DFT results

Compound & Symmetry & Functional & Result \\
\hline
Tl2VSe2F & P21/m & r²SCAN shifted to the HSE06 gap & static refractive index n(0) 3.07; optical permittivity ε$_{opt}$ 9.41; n at 589 nm 2.69; long-wavelength Δn 0.338; double refraction for 589 nm light 0.446; energy at which direct absorption first reaches 1 per micrometre 1.35 eV \\
triclinic CsRbFeCl$_{4}$ (cesium rubidium iron chloride) & P$\bar{1}$ & r²SCAN+U+rVV10 shifted to the HSE06 gap & static refractive index n(0) 1.66; optical permittivity ε$_{opt}$ 2.75; n at 589 nm 1.68; long-wavelength Δn 0.013; double refraction for 589 nm light 0.014; V-number 40 \\